HSE06 on r2SCAN geometries gives an O atom (bonded to 1 In, 2 Ga and 1 Zn; 2.59 Å from the defect) at an O vacancy (charge 0; the missing O was bonded to 1 In, 2 Ga and 1 Zn; nearest metals Ga at 1.5 Å, Zn at 1.7 Å, Ga at 2.3 Å, In at 2.3 Å and Ga at 3.5 Å) in amorphous In-Ga-Zn oxide (In:Ga:Zn = 1:4:1) (remark: such values missed their lab check; a learned potential made the glass) a ¹⁷O NMR quadrupolar coupling parameter C_Q of 0.80 MHz.

PBEsol on r2SCAN+rVV10 geometries gives Mg on the Hf sublattice at the 180° domain boundary on (100) in polar orthorhombic Hf0.5Zr0.5O2 (Pca2_1, No. 29) (with the tetragonal pattern reversed and the polar layers in register, cations ordered in planes that alternate along c, charge -2, defect at (0, 0, 0) of the non-polar parent's cell, one defect per 51 Å² of wall, wall moving with oxygen crossing the cation plane) (remark: not checked against measurements; the wall slides freely from some places; uncorrected for its images' field, which can attract the wall) an overall DW propagation barrier across the defect site (easier direction) of 0.385 eV and an overall energy barrier for the domain wall to pass the defect, harder direction of 0.480 eV.

RPBE//rev-vdW-DF2 predicts that atomic I adsorbed on Co/Si-terminated CoSi(100) precovered with 3.2 Me-amd per nm² (1.56 nm² cell, Me-amd: N,N'-dimethylacetamidinate) (remark: the same calculation in rev-vdW-DF2 missed its lab check on clean surfaces; the layer has a lower arrangement that the search missed; the clean surface's cell may differ in width) has a ΔE_ads relative to the clean surface (positive = weaker adsorption) of 0.70 eV.

G0W0@ωB97X-D3(BJ)//ωB97X-D3(BJ) predicts that gaseous AlBr3(CO) (name: tribromo(carbonyl)aluminium) (remark: not checked against measurements) has a binding energy of occupied level 8, counted from the highest, with levels of like energy grouped of 21.5 eV, a binding energy of occupied level 9, counted from the highest, with levels of like energy grouped of 24.1 eV and a binding energy of occupied level 10, counted from the highest, with levels of like energy grouped of 37.9 eV.

HISS gives Si DB with Si_2O backbonding near the HfSiO4/Si(001) interface (0.7 Å into the Si from interface 1, the upper (001) face of Si against HfSiO4, total charge 0, reaction: Si-H + HCl → Si-Cl + H2) (remark: one path at one site in one model; not checked against measurements) an initial-state energy relative to the isolated neutral passivated site and gas-phase HCl of 1.17 eV, a transition-state energy relative to the isolated neutral passivated site and gas-phase HCl of 2.00 eV and an asymptotic reaction energy (separated reactants to separated products) of -0.35 eV.

LAK on r2SCAN geometries predicts that bulk AlAs (F-43m) in which 1.56% of the aluminum sites are occupied by beryllium (impurity density 3.4×10²⁰ cm⁻³) (periodic array of neutral dopants, at the undoped r2SCAN lattice, no spin-orbit coupling) (remark: not checked against measurements) has a rigid-band EV − EF of the undoped host at the same hole density of 0.092 eV and a rigid-band DOS at EF of the host at the same p-type carrier concentration of 5.5e+21 per eV per cm³.

r2SCAN ΔSCF gives an In atom (neighbours O at 2.13, 2.14, 2.14, 2.21 and 2.21 Å; H at 1.92 Å; nearest metal Ga at 3.17 Å; 1.92 Å from the defect) at interstitial H (charge -1; as H on metal; nearest metals In at 1.9 Å, In at 1.9 Å, In at 2.8 Å, Ga at 3.0 Å and Ga at 3.1 Å) in amorphous oxide with a metal composition of In:Ga:Zn = 2:3:1 (remark: not checked against measurements; a learned potential made the glass; usually not the lowest form at this charge; includes a lasting rearrangement of the glass; without the cell's charged background, about 0.2 eV higher per unit of positive charge) an In 3d core-level binding energy shift relative to the In average in the defect-free film of -0.54 eV.

LAK on r2SCAN geometries gives an O atom (bonded to 2 Ga and 1 Zn; 2.76 Å from the defect) at interstitial H (charge -1; as a hydroxyl; nearest metals Zn at 2.5 Å, Ga at 2.5 Å, Ga at 2.6 Å, Zn at 2.9 Å and Ga at 3.1 Å) in amorphous In-Ga-Zn oxide (In:Ga:Zn = 1:2:1) (remark: such values missed their lab check; a learned potential made the glass; it may ionize in a larger cell; metals trap two of the electrons, and in HSE06 such forms are almost never as stable as charge +1; includes a lasting rearrangement of the glass) a ¹⁷O NMR quadrupolar coupling parameter C_Q of 4.90 MHz.

r2SCAN ΔSCF on HSE06 geometries gives an O atom (bonded to 2 Si at 1.65 Å with an angle of 125°; 2.5 Å from the defect's centre; 1.4 Å into the Si0.75Ge0.25 from the interface) at interstitial H (charge 0; spin moment 1 μB; 0.6 Å into the amorphous SiO2 from the interface) in a stack of Si0.75Ge0.25(001)/SiO2 heterostructure with the Si0.75Ge0.25 epitaxially strained to Si (remark: atoms' shifts narrowly missed their lab check; one small model of the interface; the alloy is an ordered stand-in; the mean of any spin-split line; includes a wider rearrangement of the stack; includes this model's interface dipole) an O 1s CLS vs. mean BE inside defect-free a-SiO2 of -1.32 eV.

PBEsol ΔSCF on r2SCAN+rVV10 geometries predicts that a C atom (in C2H6N; bonded to 3 H and N; one of 2 alike) of reacted Sn(NMe2)4 (split into C6H18N3Sn (on Ta) and C2H6N (on Ta)) on distorted cubic TaN(100) without adsorbates (coverage 0.65 per nm²) (remark: its lab check passed, but had no case like this; the thin slab distorts; the surface is metastable, as it has a lower form; the slab is probably too thin, so it may be 0.4 eV off; other products may be lower) has a C 1s core-level binding energy (CLBE, Fermi-level reference, aligned to one measured peak) of 285.83 eV.

DFT-r2SCAN gives a Ga atom (bonded to 4 O; 2.98 Å from the defect) at an O vacancy (charge +2; the missing O was bonded to 3 Ga; nearest metals Ga at 1.9 Å, Ga at 2.6 Å, Ga at 2.8 Å, Ga at 3.0 Å and Ga at 3.0 Å) in amorphous Ga-Zn oxide (Ga:Zn = 5:1) (remark: not checked against measurements; a learned potential made the glass; includes a lasting rearrangement of the glass; without the cell's charged background, about 0.2 eV higher per unit of positive charge; with the core hole its sign may differ) an initial-state contribution to the Ga 1s binding energy shift from the average over Ga atoms in the defect-free film of 0.16 eV and an initial-state gallium 1s core-electron binding energy minus that of the same atom without the defect of -0.09 eV.

HSE06 on r2SCAN+rVV10 geometries predicts that Pca2₁ ZrO2 with 6.25% La on cation sites, compensated by vacancies on 1.56% of O sites ((001) film at -3% biaxial strain, one quasi-random Zr30La2O63 cell, lowest unconstrained path found for polarization reversal in 32 formula units) has a calculated band gap Eg (at the transition state) of 5.03 eV.

rev-vdW-DF2 predicts that an adlayer of dmbd on Al/Ru-terminated RuAl(110) (1.77 nm² cell, dmbd: 2,3-dimethylbutadiene) (remark: not checked against measurements; lies above a mixture of thinner and denser layers in rev-vdW-DF2) has an average adsorption energy per adsorbate at a coverage of 2.8 nm⁻² (negative if bound) of -1.44 eV.

HSE06 on r2SCAN geometries gives an O atom (neighbours In at 2.16 Å (which has 5 O), In at 2.18 Å (5 O), Zn at 2.22 Å (5 O), In at 2.29 Å (6 O); 2.15 Å from the defect) at an O vacancy (charge +2; the missing O was bonded to 2 In and 1 Zn; nearest metals Zn at 1.7 Å, In at 2.5 Å, In at 2.6 Å, In at 3.4 Å and In at 3.5 Å) in amorphous oxide with a metal composition of In:Ga:Zn = 10:1:1 (remark: such values missed their lab check; a learned potential made the glass) a ¹⁷O NMR quadrupolar coupling parameter C_Q of -3.01 MHz and a η (EFG) of 0.45.

rev-vdW-DF2 predicts that an ordered monolayer of the alcohol C18H38O (R-OH → RO* + ½ H2, R = octadecyl) on bare Pt(111) (3.75 molecules per nm², 1 per cell) has a no. of gauche bonds in tails of 0 per cell, a mean count of surface attachment bonds of 1 per molecule and a bond distance between the adsorbate O and the surface Pt of 2.00 angstrom.

DFT-r2SCAN gives polar o-HfO2 co-doped on the cation sublattice with Sc (9.38%) and V (9.38%) (stress-free, one quasi-random Hf26Sc3V3O64 cell, single domain, axis 1 the long one and 3 along the polarization as counted from fluorite) (remark: not checked against measurements; functionals disagree widely) a piezoelectric strain coefficient d33,f of a laterally clamped film, along c of -2.40 pm/V.

DFT-HSE06 predicts that a pair made of nitrogen replacing oxygen and a vacancy on the aluminum sublattice in θ-Al2O3 (charge +3, spin 1/2, on the Al site with 4 O at a mean 1.77 Å and the O site with 3 Al at a mean 1.83 Å, about Cs symmetry, nucleus: Al with 6 O at 1.82 to 2.17 Å, 3.08 Å from the atom with the most spin) (remark: the isotropic part lacks core polarization) has a smallest-magnitude principal value of the ²⁷Al hyperfine tensor of 3.51 MHz, an intermediate-magnitude principal value of the ²⁷Al hyperfine tensor of 3.66 MHz and a largest-magnitude principal value of the ²⁷Al hyperfine tensor of 6.91 MHz.

DD-PBE0 on HSE06 geometries gives chromium replacing hafnium in ordered Hf0.5Zr0.5O2 (Pc) (polar orthorhombic phase, Hf and Zr in alternate (001) planes, charge 0, spin 1, about C1 symmetry) a sum of Cr atomic spin populations of 2.05 electrons, a sum of Hf atomic spin populations of 0.01 electrons, a sum of O atomic spin populations of -0.07 electrons and a sum of Zr atomic spin populations of 0.02 electrons.

r2SCAN+rVV10 gives a C atom (in C2H4; bonded to 2 H and C, and to 2 W of the surface) of the adsorbed product of the step Et* → CH2=CH2* + H* (earlier: Et is adsorbed alone) on adsorbate-free W(110) (coverage 0.88 per nm²) (remark: the product may have lower forms) a shortest C–H bond of 1.09 angstrom, a maximum bond distance r_max(C–H) of 1.13 angstrom, a C–C bond length of 1.51 angstrom, a shortest C(adsorbate)–W(surface) bond length of 2.17 angstrom, a length of the longest bond from carbon to surface tungsten of 2.48 angstrom and a height z (z = 0 at the top heavy atom of the adsorbate-free surface) of 1.9 angstrom.

ωB97M-V/SMD//B3LYP-D4 gives the aqueous cleavage of the Si-O bond of Si(NH2)2(OH)-OSiH3 (a cluster model of silicon oxynitride) by HO2⁻ (keeping its O-O bond) (3 further explicit waters, etchant at 1 mol/L, associative path) (remark: this method missed its lab check) a G_rel of the 3rd intermediate (adduct, T = 25 °C, zero at isolated reactants) of 11.4 kJ mol⁻¹, a Gibbs free energy change at 25 °C on going from the separated reactants to transition state 4 (breaking of the Si-O bond) of 48.3 kJ mol⁻¹ and a Gibbs free energy of the product complex relative to the separated reactants at 25 °C of 10.0 kJ mol⁻¹.

DFT-r2SCAN gives an O atom (bonded to 3 Ga; 1.59 Å from the defect) at interstitial H (charge +1; as a hydroxyl; nearest metals Ga at 2.3 Å, Ga at 2.5 Å, Ga at 2.6 Å, Ga at 3.0 Å and Ga at 3.2 Å) in amorphous ternary oxide containing indium and gallium in a mole ratio of 1 to 5 (remark: not checked against measurements; a learned potential made the glass; without the cell's charged background, about 0.2 eV higher per unit of positive charge; with the core hole its sign may differ) an initial-state contribution to the O 1s binding energy shift from the average over O atoms in the defect-free film of -0.15 eV and an initial-state oxygen 1s core-electron binding energy minus that of the same atom without the defect of 0.51 eV.

harmonic transition-state theory on optB88-vdW//rev-vdW-DF2 predicts that the reaction Si2H6* + F* → SiH3SiH2* + HF* on Mo(110) precovered with 7.1 F per nm² (1.12 nm² cell) (remark: the same calculation in rev-vdW-DF2 missed its lab check on clean surfaces' barriers; the layer rearranges into a higher form than its reference, and a lower one may exist; an adsorbate has partly split; an adsorbed state may be short-lived; it may split as it lands; the barrier may be far too high, as the path may not begin at the reactant's lowest pose) has a log10 of the forward rate constant in s⁻¹ at 200 °C, per site at unit coverages of -13.1, a log10 of the forward rate constant in s⁻¹ at 300 °C, per site at unit coverages of -8.5 and a log10 of the forward rate constant in s⁻¹ at 400 °C, per site at unit coverages of -5.2.

binary-encounter-Bethe (BEB) theory on G0W0 levels//ωB97X-D3(BJ) gives gaseous ZrCl2I (name: dichloroiodozirconium) (remark: not checked against measurements) a total electron impact ionisation cross-section at 10 eV of 0.221 Å², a total electron impact ionisation cross-section at 12 eV of 1.10 Å², a total electron impact ionisation cross-section at 15 eV of 3.99 Å², a total electron impact ionisation cross-section at 20 eV of 8.30 Å², a total electron impact ionisation cross-section at 30 eV of 13.3 Å² and a total electron impact ionisation cross-section at 50 eV of 16.6 Å².

DFT-r2SCAN gives RuO2 (P42/mnm) (rutile-type structure, in shear on (010) along [001], other stresses relaxed) (remark: run without spin, though a magnetic state lies lower at the highest stress) a volumetric strain at a shear strain of 1.4% of 0.0 %, a volumetric strain at a shear strain of 3.5% of 0.0 %, a volumetric strain at a shear strain of 7% of 0.0 %, a volumetric strain at a shear strain of 10.5% of 0.0 %, a volumetric strain at a shear strain of 14% of 0.0 % and a volumetric strain at a shear strain of 17.5% of 0.1 %.